Calculated properties

Compound & Symmetry & Functional & Result \\
\hline
tetragonal Pd-Zn compound Pd$_{7}$Zn & I4/mmm, No. 139 & DFT (r2SCAN) & average QTAIM charge of Pd -0.09 e; average QTAIM charge of Zn 0.60 e \\
trigonal V-Mn-Ga compound V$_{3}$Mn$_{8}$Ga & P3m1, No. 156 & DFT (r2SCAN) & average QTAIM charge of V 0.82 e; average QTAIM charge of Mn -0.29 e; average QTAIM charge of Ga -0.17 e \\
tetragonal Zr-Ag-In compound Zr$_{5}$AgIn$_{4}$ & P4/mmm, No. 123 & DFT (r2SCAN) & average QTAIM charge of Zr 0.93 e; average QTAIM charge of Ag -1.14 e; average QTAIM charge of In -0.87 e \\
In3O4F & Cc & DFT (r2SCAN) & average QTAIM charge of In 1.99 e; average QTAIM charge of O -1.29 e; average QTAIM charge of F -0.79 e \\